Task: estimate the r2SCAN+rVV10 result for initially clean Ge(100)-p(2×2) with buckled dimers after adsorption of 3.1 HBr molecules per nm² (simulation cell with a 1.28 nm² cross-section parallel to the surface).
Answer: mean Bader charge before the modification (surface Ge bonded to 1 Br of the added atoms) 0.10 e, mean Bader charge after the modification (surface Ge bonded to 1 Br of the added atoms) 0.38 e, mean length of the intact back bonds to Ge before the modification (surface Ge bonded to 1 Br of the added atoms) 2.529 Å and mean length of the intact back bonds to Ge after the modification (surface Ge bonded to 1 Br of the added atoms) 2.469 Å